Simulation summary

formula & space group & functional & remark & result \\
\hline
ordered Ga$_{0.75}$Al$_{0.25}$As$_{0.25}$P$_{0.5}$Sb$_{0.25}$ & Aem2, orthorhombic & GFN1-xTB (tight binding) & - & atomic volume 23.7 Å3/atom \\
PbCaTi$_{2}$O$_{6}$ & I$\bar{4}$2m, tetragonal & SCAN & doubtful & electron band mass 0.88 m₀ \\